First-principles data

Hf4IrAs (space group P4/mcc) by r²SCAN -> calculated band gap with spin-orbit coupling 0.00 eV
NbWMn4 (space group P-3m1) by r²SCAN -> calculated band gap with spin-orbit coupling 0.00 eV
Ba$_2$IrPdIn$_4$ (space group Amm2, #38) by r²SCAN -> calculated band gap with spin-orbit coupling 0.00 eV
SrLa$_3$Bi$_4$ (space group P2/c, #13) by r²SCAN+rVV10 -> calculated band gap with spin-orbit coupling 0.00 eV